Calculated properties

When the etch step (*O)3SiF + HCl(g) → (*O)2SiClF + *OH (HCl breaking the Si-O back bond) on α-quartz SiO2(10-10) with 7.6 vicinal silanols per nm² (1.31 nm² cell) is calculated with r²SCAN+rVV10 (remark: so low a frequency is only rough), the lower limit for the imaginary reaction-coordinate frequency of the activated complex is 156 cm-1.
When the etch step (*Ge)2(*GeH)Ge(OH) + HF(g) → (*Ge)2GeF(OH) + *GeH2 (HF breaking the Ge-Ge dimer bond) on Ge(100)-(2×1), with one OH and one H on each dimer, and every OH on the same side of the row (at the Ge that starts bonded to O at 1.80, Ge at 2.44, Ge at 2.45 and Ge at 2.51 Å, whose 2.51 Å bond breaks, 1.28 nm² cell) is calculated with r²SCAN+rVV10 (remark: so low a frequency is only rough), the lower limit for the imaginary reaction-coordinate frequency of the activated complex is 141 cm-1.
We ran r²SCAN+rVV10 on the reaction O-H* + (O)2Ta(NMe2)3* → (O)3Ta(NMe2)2* + HNMe2 (later ligand exchange; following O-H* + Ta(NMe2)5 → O-Ta(NMe2)4* + HNMe2 and then O-H* + O-Ta(NMe2)4* → (O)2Ta(NMe2)3* + HNMe2; the grafted Ta is bonded to two O and one OH of the surface) on hydroxylated α-Al2O3(0001), with 15.3 bridging OH per nm² (1.37 nm² cell) (remark: so low a frequency is only rough) and found that its lower limit for the imaginary reaction-coordinate frequency of the activated complex is 164 cm-1.
When the reaction OH* + MeOH → OMe* + H2O (surface group's replacement) on amorphous InGaZnO4 surface with 6.9 OH groups per square nanometer (simulation cell of area 1.16 nm²) is calculated with r²SCAN+rVV10 (remark: one patch of a glass that a learned potential made; so low a frequency is only rough), the lower limit for the imaginary reaction-coordinate frequency of the activated complex is 99 cm-1.